Simulation summary

Formula; Symmetry; System; Method; Remark; Result
BaHfAs2; R-3m; (11-20) surface, 10.0 Å film; r²SCAN; -; work function 3.33 eV
I2S2Ti; C2/m, monoclinic; -; HSE12s; -; calculated smallest direct gap 1.764 eV
Hf3Si2; P4/mbm, tetragonal; substitutional gallium on the silicon site (GaSi), 1 out of 12; GGA-PBEsol; -; substitution energy 0.85 eV
Al3Ga4P7; Imm2, orthorhombic; substitutional silicon on the gallium site (SiGa) (site 1 of 2), 1 out of 8; PBEsol+D3(BJ); doubtful: it includes the strain energy of another functional's geometry; substitution energy 1.09 eV
Cd3S2Se; Immm; -; HSE; -; "calculated widest gap near the Fermi level 0.705 eV; calculated gap between filled and empty levels 0.705 eV"
2H-AlN; -; substitutional chromium on the aluminum site (CrAl), 1 out of 36; PBEsol+DMFT; -; "largest lasting moment of a d shell in the paramagnet 2.855 μB; largest instantaneous moment of a d shell 3.032 μB"
As4Ga5Sb; I-4, tetragonal; neutral gallium-on-antimony antisite defect (GaSb), supercell size: 40 atoms; r2SCAN+D4; -; "calculated widest gap near the Fermi level 0.633 eV; calculated gap between filled and empty levels 0.000 eV"
Nb3Fe7CoAl; P3m1; neutral Nb vacancy (next to 3 Al, 3 Co, 9 Fe and 1 Nb), 36-atom cell; MS-B86bl; not the ground state; "density of states within about 0.4 eV of the Fermi level 0.937 states/eV per atom; spin polarisation near the Fermi level -5.45 %; net spin moment of the cell 41.57 μB; largest spin moment on one atom 2.286 μB"